Calculated properties

Crystal  System  Method  Remark  Et − Ev (0/-1), a-InGaZn4O7 [eV]
N_O near the a-HfO2/a-InGaZn4O7 interface  0.8 Å from interface 2 in a-InGaZn4O7, coordinated by 1 Hf, 1 In and 2 Zn  r²SCAN  one site in one model; a metastable level in HSE06; the glass itself may hold the carrier; the same calculation in HSE06 missed its lab check  0.79